Simulation summary

With BEEF-vdW, we obtain for hexagonal trinickel nitride (+2.4% biaxial strain in the (10-10) plane) a density of states within about 0.2 eV of the Fermi energy of 0.672 states/eV per atom, an E_strain of 8.912 meV atom⁻¹ and an average in-plane stress (σxx + σyy)/2 (tensile > 0) of 5.706 GPa. With DFT (PBEsol), we obtain for Cd7Sn3 (space group C2/m, #12) a density of states within about 0.2 eV of the Fermi energy of 0.365 states/eV per atom. Calculations on Hf2WPd (space group P4/mmm, #123) (+4.5% uniaxial strain along [110]) with DFT-LDA yield a density of states within about 0.2 eV of the Fermi energy of 0.744 states/eV per atom and a ⟨vF⟩ of 3.863 10⁵ m/s. With DFT (PBEsol), we obtain for Ta2GeC (space group P6_3/mmc, #194) a density of states within about 0.2 eV of the Fermi energy of 0.308 states/eV per atom, a modulus of rigidity (Hill average) of 110.5 GPa, a VRH Young's modulus of 285.1 GPa, an elastic modulus C11 of 325.4 GPa, an elastic modulus C12 of 153.4 GPa and an elastic modulus C13 of 189.5 GPa.